Computed values

OH-covered m-HfO$_{2}$(001) with 7.6 nm⁻² bridge-bonded OH, after one-for-one F-for-OH exchange of 1.9 OH nm⁻², 1.05 nm² cell
functional: r2SCAN+rVV10
remark: from a provisional projection
mean F-Hf ICOHP (added F bonded to 2 Hf): -3.86 eV
mean F-Hf bond order ICOBI (added F bonded to 2 Hf): 0.39